First-principles data

At the DFT-PBEsol level, ordered PbHf₀.₅Ti₀.₅S₃ [Pmm2] (at 2 GPa) (remark: doubtful) shows an average electron effective mass of 0.43 m_0.